Simulation summary

DFT-r2SCAN run on La8CoRu2 [C2/m] finished: number of electrons in occupied 5d states per La atom = 2.2, occupied La 5d band center relative to the Fermi level = -1.45 eV, number of electrons in occupied 4f states per La atom = 0.2, occupied La 4f band center relative to the Fermi level = -1.44 eV, number of electrons in occupied 3d states per Co atom = 7.9, occupied Co 3d band center relative to the Fermi level = -1.69 eV
DFT-r2SCAN run on Zr4SnN2S [P-6m2] finished: bulk modulus B = 160 GPa
DFT-r2SCAN run on GdHS [P-6m2] finished: average gadolinium spin moment with its induced spin polarisation included = 7 μB
DFT-r2SCAN run on Ni2IrPt2 [R-3m] finished: number of electrons in occupied 3d states per Ni atom = 8.7, occupied Ni 3d band center relative to the Fermi level = -2.13 eV, number of electrons in occupied 5d states per Ir atom = 7.9, occupied Ir 5d band center relative to the Fermi level = -3.64 eV, number of electrons in occupied 5d states per Pt atom = 9.0, occupied Pt 5d band center relative to the Fermi level = -3.65 eV
DFT-r2SCAN run on Pd5ZnIn4 [P4/mmm] finished: ε_2 at 3 eV excluding the intraband (Drude) term = 8.1, ε_2 at 5 eV excluding the intraband (Drude) term = 6.8
r2SCAN+U run on BaMn(CO3)F2 [P63/m] finished: Curie-Weiss temperature θ_CW = -45 K [observed: BaMn(CO3)F2 (phase not stated): Curie-Weiss temperature -52 K (Curie-Weiss fit above 90 K, magnetic susceptibility)]
DFT-r2SCAN run on Zr4C2AsS [P-6m2] finished: number of electrons in occupied 4p states per As atom = 3.8, occupied As 4p band center relative to the Fermi level = -2.77 eV, number of electrons in occupied 3p states per S atom = 4.6, occupied S 3p band center relative to the Fermi level = -4.97 eV
DFT-r2SCAN run on Sr2CaPd4Ge3 [P-4m2] finished: shear modulus G = 25.9 GPa, Young's modulus E = 69.9 GPa, Poisson's ratio ν = 0.35, density = 6.76 g/cm³, bulk modulus under hydrostatic loading = 77.1 GPa, A^U = 0.10